Computed values

crystal & space group & case & theory & result & lab value \\
\hline
AlScIn2N4 & Pm, No. 6 & +2% biaxial strain in the (100) plane & DFT-PBEsol & lattice constant a 5.805 Å; unit-cell parameter b 3.452 Å; lattice parameter c 6.051 Å; volumetric mass density 5.231 g/cm^3; average distance from each atom to its closest neighbor 2.014 Å; shortest Al–neighbor distance in the first coordination shell 1.909 Å & - \\
IrPt2PdSi4 & Pm & - & DFT-PBE & lattice constant a 5.558 Å; unit-cell parameter b 3.584 Å; lattice parameter c 6.037 Å; volumetric mass density 11.06 g/cm^3; average distance from each atom to its closest neighbor 2.426 Å; β angle of the conventional unit cell 90.41 ° & - \\
W2V2ZrHf & Pmma, No. 51 & - & DFT (LDA) & lattice constant a 5.189 Å; unit-cell parameter b 5.210 Å; lattice parameter c 7.307 Å; volumetric mass density 12.43 g/cm^3; average distance from each atom to its closest neighbor 2.732 Å & - \\
MnLiF4 & Pbcn, No. 60 & - & PBE+U & lattice constant a 4.608 Å; unit-cell parameter b 11.32 Å; lattice parameter c 5.118 Å & - \\
VPtGeSi & Pm, No. 6 & +1.5% biaxial strain in the (001) plane & DFT-PBEsol & lattice constant a 5.799 Å; unit-cell parameter b 3.310 Å; lattice parameter c 6.309 Å; volumetric mass density 9.512 g/cm^3; average distance from each atom to its closest neighbor 2.478 Å; shortest Pt–neighbor distance in the first coordination shell 2.387 Å & - \\
Al2YLaO6 & P4/mmm, No. 123 & - & DFT-PBE & lattice constant a 3.763 Å; lattice parameter c 7.524 Å; volumetric mass density 5.888 g/cm^3; average distance from each atom to its closest neighbor 2.026 Å & - \\
Ba2TiSnO6 & P4/mmm & - & DFT-PBEsol & lattice constant a 5.716 Å; lattice parameter c 4.062 Å; volumetric mass density 6.722 g/cm^3; average distance from each atom to its closest neighbor 2.163 Å; shortest Ti–neighbor distance in the first coordination shell 1.965 Å; distance from Ti to its farthest first-shell neighbor 2.031 Å & - \\
β-MoSi2 & - & - & DFT-PBE & lattice constant a 4.615 Å; lattice parameter c 6.610 Å; volumetric mass density 6.217 g/cm^3; average distance from each atom to its closest neighbor 2.569 Å & a = 4.613 Å (C40), density = 6.32 g/cm³ (β, CrSi2 type) \\
Ta2WMoS8 & Pmm2 & +2.4% uniaxial strain along [100] & PBE+D3(BJ) & lattice constant a 3.310 Å; unit-cell parameter b 11.94 Å; lattice parameter c 5.573 Å; volumetric mass density 6.771 g/cm^3; average distance from each atom to its closest neighbor 2.424 Å; shortest Ta–neighbor distance in the first coordination shell 2.450 Å & - \\
NbSeTe & P3m1, No. 156 & -2.4% biaxial strain in the (0001) plane & PBE+D3(BJ) & lattice constant a 3.438 Å; lattice parameter c 26.02 Å; volumetric mass density 7.469 g/cm^3; average distance from each atom to its closest neighbor 2.662 Å; shortest Se–neighbor distance in the first coordination shell 2.582 Å; distance from Se to its farthest first-shell neighbor 2.604 Å & - \\
Al2YInN4 & P-42m, No. 111 & +0.5% biaxial strain in the (110) plane & DFT-PBE & lattice constant a 4.721 Å; lattice parameter c 4.924 Å; volumetric mass density 4.747 g/cm^3; average distance from each atom to its closest neighbor 2.017 Å; shortest Al–neighbor distance in the first coordination shell 1.952 Å; distance from Al to its farthest first-shell neighbor 1.960 Å & - \\
Pb2Si6CGe7 & P3m1 & at 0.5 GPa & DFT-PBEsol & lattice constant a 3.895 Å; lattice parameter c 26.42 Å; volumetric mass density 5.278 g/cm^3; average distance from each atom to its closest neighbor 2.347 Å; shortest C–neighbor distance in the first coordination shell 1.899 Å; distance from C to its farthest first-shell neighbor 1.899 Å & - \\
InBi2SbTe6 & R3m, No. 160 & - & PBE+D3(BJ) & lattice constant a 4.327 Å; lattice parameter c 59.23 Å; volumetric mass density 7.368 g/cm^3; average distance from each atom to its closest neighbor 3.041 Å & - \\
Ni3Co3FeMn & P4mm, No. 99 & - & DFT-PBE & lattice constant a 3.548 Å; lattice parameter c 7.126 Å; volumetric mass density 8.584 g/cm^3; average distance from each atom to its closest neighbor 2.492 Å & - \\
VZrSiGe & Pmm2, No. 25 & at 10 GPa & DFT-PBEsol & lattice constant a 3.554 Å; unit-cell parameter b 7.180 Å; lattice parameter c 4.705 Å; volumetric mass density 6.719 g/cm^3; average distance from each atom to its closest neighbor 2.515 Å & - \\
Ga3Ni3Fe2Ge2 & Cmcm, No. 63 & - & DFT-PBE & lattice constant a 3.941 Å; unit-cell parameter b 12.36 Å; lattice parameter c 10.90 Å & - \\